Compound & System & Method & Remark & Result \\
\hline
clean silicon (111) surface with its 2×2 adatom–rest-atom reconstruction & Cl atom (in ClH2Si; bonded to Si) of reacted SiH2Cl2 (split into ClH2Si (on Si) and Cl (on Si)), θ = 0.65 nm⁻² & PBEsol ΔSCF on r2SCAN+rVV10 geometries & not checked against measurements; the real surface's full reconstruction is left out; other products may be lower & Cl 2p3/2 binding energy shift relative to Cl bonded to Si in gas-phase SiH2Cl2 -2.06 eV \\
hydroxylated monoclinic HfO2 (-111) facet with 2.3 terminal OH and 2.3 μ-OH groups per nm² & Cl atom (bonded to Nb, and to Hf of the surface; Cl-Nb 2.58 Å, Cl-surface Hf 2.81 Å) of intact adsorbed NbCl5, θ = 0.76 nm⁻² & HSE06 ΔSCF on r2SCAN+rVV10 geometries & not checked against measurements; a bond of the surface opens & Cl 2p3/2 core-electron binding-energy shift relative to molecular NbCl5 in the gas phase, Cl bound to Nb, mean over 5 atoms -2.16 eV \\